Calculated properties

monoclinic MoO6Sm2 in C2/c; DFT-r2SCAN; Sm a-axis RMS displacement at 298 K: 0.072 Å; b-axis RMS displacement of Sm at 298 K: 0.070 Å; u_rms of Sm along c at 298 K: 0.068 Å; Mo a-axis RMS displacement at 298 K: 0.067 Å; b-axis RMS displacement of Mo at 298 K: 0.070 Å; u_rms of Mo along c at 298 K: 0.066 Å